{"compound": "α-cristobalite SiO2(101) with 4.9 single silanols per nm²", "system": "reaction O-SiMe2(NMe2)* + H → O-SiMe(NMe2)(CH2)* + H2 (hydrogen abstraction by a radical; following O-H* + SiMe2(NMe2)2 → O-SiMe2(NMe2)* + HNMe2; the grafted Si is bonded to one O of the surface), 1.63 nm² cell", "method": "transition-state theory on ωB97M-V//r2SCAN+rVV10 with a CCSD(T) cluster correction", "remark": "not checked against measurements", "log10 of the rate of crossing the barrier in s⁻¹ (from the gas at 1 Torr, per free site, 100 °C)": -0.4, "log10 of the rate of crossing the barrier in s⁻¹ (from the gas at 1 Torr, per free site, 200 °C)": 0.8, "log10 of the rate of crossing the barrier in s⁻¹ (from the gas at 1 Torr, per free site, 300 °C)": 1.6, "log10 of the rate of crossing the barrier in s⁻¹ (from the gas at 1 Torr, per free site, 400 °C)": 2.2}
{"compound": "non-polar orthorhombic (Pbcn) HfO2 with Ca on 3.12% of the cation sites, compensating vacancies on 1.56% of the O sites and uncompensated vacancies on 1.56% of the O sites", "system": "stress-free, one quasi-random Hf31CaO62 cell", "method": "PBEsol", "remark": "not checked against measurements", "shortest edge of the pseudocubic cell [Å]": 4.920, "middle edge of the pseudocubic cell [Å]": 5.198, "longest edge of the pseudocubic cell [Å]": 5.692}
{"compound": "polar orthorhombic (Pca21) HfO2 with Ce on 6.25% of the cation sites", "system": "(001) film at -3% biaxial strain, one quasi-random Hf30Ce2O64 cell, uniform polarization reversal with oxygen crossing the cation planes, through Pbcm", "method": "r2SCAN+rVV10", "remark": "this method missed its lab check; real films switch at far lower fields", "intrinsic coercive field from the path's steepest slope (forward) [MV/cm]": 18.6, "intrinsic coercive field from the path's steepest slope (backward) [MV/cm]": 18.6}
{"compound": "a-InGaZnO4 at a low density of 4.75 g/cm³", "system": "O atom (bonded to 2 In, 1 Ga and 1 Zn; 3.34 Å from the defect) at interstitial H (charge -1; as H on metal; nearest metals In at 1.8 Å, Ga at 2.8 Å, In at 3.1 Å, In at 3.1 Å and Zn at 3.2 Å)", "method": "LAK on r2SCAN geometries", "remark": "such values missed their lab check; a learned potential made the glass; usually not the lowest form at this charge", "quadrupole coupling C_Q of ¹⁷O [MHz]": -2.36}